[r2SCAN+rVV10] Si(100)-(2×1) slab fully F-capped at the dimers, one F per dimer atom, etch step Br(g) → Br (on its neighbour Si), with the surface's Si-Si parted (the first reaction of Br• near the Si-Si dimer bond of (*Si)2(*SiF)SiF), 1.18 nm² slab cell (remark: its electronic state is in doubt; other bonds change too; the etchant has already bound at the start; the saddle may be that of another motion): Si-Br separation at the saddle point (bond formed in the reaction) = 2.67 angstrom, ν_imag of the transition state (lower bound) = 126 cm^-1